Simulation summary

| Formula | Symmetry | Case | Theory | Result |
|---|---|---|---|---|
| ScBC | P6<sub>3</sub>/mmc, #194 | - | r2SCAN+rVV10 | ρ<sub>calc</sub> 4.22 g cm⁻³; energy relative to the most stable decomposition products 31 meV per atom; crystal binding energy relative to isolated atoms 6.77 eV/atom; density of states at the Fermi energy 0.11 per eV per atom |
| MgCdZn<sub>2</sub>Te<sub>4</sub> | I-4, #82 | (103) surface plane | r2SCAN | specific surface energy 0.46 J m⁻² |
| Tl2CoF4 | I4/mmm | - | r2SCAN | total magnetic moment per atom 0.00 μ_B/atom |
| Na<sub>3</sub>Li | Immm, #71 | - | r2SCAN | bulk modulus K 9 GPa |
| ScTi<sub>2</sub>Sn | Cmcm, #63 | - | r2SCAN+rVV10 | total magnetic moment per atom 0.00 μ_B/atom |
| BaY<sub>2</sub>S<sub>4</sub> | Pnma, #62 | - | r2SCAN+rVV10 | bulk modulus K 66 GPa |
| Co2ZnSi | P4/mmm | - | r2SCAN | RMS Fermi velocity v<sub>F</sub>,rms 5.50 10⁵ m/s; ω<sub>p</sub>,a 4.11 eV; plasma frequency for light polarized along b 4.11 eV; plasma frequency along the c axis 4.33 eV |
| ZrWSi | Pnma | (112) surface | r2SCAN | specific surface energy 2.50 J m⁻² |